* Ge1 Ru1 in P6_3/mmc, #194, relaxed from the NiAs structure type: RPA@r²SCAN relative energy vs. the P213 polymorph 180.7 meV atom⁻¹
* SrPtPb in P-6m2: SCAN+rVV10 (remark: doubtful: it includes the strain energy of another functional's geometry) relative energy vs. the P213 polymorph -15.84 meV atom⁻¹
* Ge1 Ta1 in Immm, #71: revTPSS (remark: doubtful: it includes the strain energy of another functional's geometry) relative energy vs. the P213 polymorph 111.4 meV atom⁻¹
* Pt1 Ti1 in Pnma, #62: PET-OMAD-S (machine-learned potential) relative energy vs. the P213 polymorph -104.0 meV atom⁻¹
* Pt1 Sb1 Se1 in Pmn2_1, #31: HSEsol (remark: doubtful: it includes the strain energy of another functional's geometry) relative energy vs. the P213 polymorph 32.81 meV atom⁻¹